First-principles data

clean TiN(100), reaction Ru(tmm)(CO)3 → Ru(tmm)(CO)2* + CO* (Ru(tmm)(CO)3 = tricarbonyl(trimethylenemethane)ruthenium) at a full inhibitor layer of 1,2-ethanedithiol (bound by ethanedithiol → C2H5S2* + ½ H2; 3.4 per nm²), 1.78 nm² periodic slab model by optB88-vdW//r2SCAN+rVV10 (remark: not checked against measurements; an unconfirmed saddle; the reference layer relaxed to a lower form) => transition-state energy relative to the separated reactants 1.12 eV, ΔE‡ shift of the TS level by the inhibitor (inhibited − uninhibited, best site on each) 1.70 eV
bare Ru(0001) surface, reaction Ir(MeCp)(chd) → Ir(MeCp)* + chd* (Ir(MeCp)(chd) = (1,3-cyclohexadiene)(methylcyclopentadienyl)iridium), 1.01 nm² periodic slab model by RPBE//r2SCAN+rVV10 (remark: r2SCAN+rVV10 missed its lab check on barriers; crowded by its periodic images; the saddle covers only part of the step) => transition-state energy relative to the separated reactants 0.92 eV
bare amorphous HfO2, reaction [C4H9S]* + Ru(tmm)(CO)3 → [C4H9S]Ru(tmm)(CO)2* + CO (Ru(tmm)(CO)3 = tricarbonyl(trimethylenemethane)ruthenium) at a full inhibitor layer of butanethiol (bound by BuSH → C4H9S* + H*; 0.8 per nm²), 1.19 nm² cell by optB88-vdW//r2SCAN+rVV10 (remark: not checked against measurements; an unconfirmed saddle; one patch of a glass that a learned potential made) => transition-state energy relative to the separated reactants 0.45 eV, ΔE‡ (from the adsorbed state) 1.67 eV
OH-terminated amorphous SiO2 (4.1 OH nm⁻²), reaction O-H* + HfCl4 → O-HfCl3* + HCl at a full inhibitor layer of benzoic acid (bound by PhCOOH + OH* → C7H5O2* + H2O; 3.4 per nm²), 1.45 nm² periodic slab model by r2SCAN+rVV10 (remark: not checked against measurements; one patch of a glass that a learned potential made; the slab has a lower form) => transition-state energy relative to the separated reactants 0.92 eV, ΔE‡ (from the adsorbed state) 1.93 eV, ΔE‡ shift of the TS level by the inhibitor (inhibited − uninhibited, best site on each) 1.65 eV, final-state energy with products adsorbed, relative to reactants at infinite separation 0.86 eV, net reaction energy with reactants and products at infinite separation 0.51 eV
bare W(110), reaction [C4H10Si]H* + Hf(NMe2)4 → [C4H10Si]Hf(NMe2)3* + HNMe2 (Hf(NMe2)4 = tetrakis(dimethylamido)hafnium) at a full inhibitor layer of butylsilane (bound by SiH3(nBu) → SiC4H11* + ½ H2; 4.7 per nm²), 1.48 nm² cell by r2SCAN+rVV10 (remark: not checked against measurements; from a constrained structure, not a true saddle) => transition-state energy relative to the separated reactants 4.33 eV, ΔE‡ (from the adsorbed state) 4.95 eV
bare Cu(110), reaction Hf(NMe2)4 → C8H23HfN4* + H* (by C-H scission; Hf(NMe2)4 = tetrakis(dimethylamido)hafnium) at a full inhibitor layer of aniline (bound by aniline → C6H6N* + ½ H2; 3.7 per nm²), 1.08 nm² cell by optB88-vdW//r2SCAN+rVV10 (remark: not checked against measurements) => transition-state energy relative to the separated reactants 0.25 eV, ΔE‡ (from the adsorbed state) 1.27 eV, final-state energy with products adsorbed, relative to reactants at infinite separation -0.19 eV
bare Mo(110) surface, reaction Al(iBu)3 → Al(iBu)2* + iBu* (Al(iBu)3 = triisobutylaluminium) at a full inhibitor layer of butanethiol (bound by BuSH → C4H9S* + ½ H2; 5.9 per nm²), less one molecule per cell,, 1.54 nm² periodic slab model by optB88-vdW//r2SCAN+rVV10 (remark: not checked against measurements; a surface atom is drawn up, over an unknown barrier; from a constrained structure, not a true saddle) => transition-state energy relative to the separated reactants 5.03 eV, ΔE‡ (from the adsorbed state) 6.02 eV, ΔE‡ shift of the TS level by the inhibitor (inhibited − uninhibited, best site on each) 7.56 eV